Calculated properties

Crystal; System; Method; Remark; Shortest bond length Zr-N [Å]; Longest bond length Zr-N [Å]; Bond length Zr-O (to the surface) [Å]; Height above the adsorbate-free surface's top heavy atom [Å]
β-Si3N4(0001) slab terminated by 6.0 OH and 6.0 NH per square nanometer of surface; "Zr atom (in C8H25N4Zr; bonded to 4 N, and to O of the surface) of reacted Zr(NMe2)4 (turned into C8H25N4Zr (with H from the slab, on O)), at a coverage of 0.67/nm²"; r2SCAN+rVV10; "the surface is metastable, as it has a lower form; other products may be lower"; 2.02; 2.38; 2.16; 2.1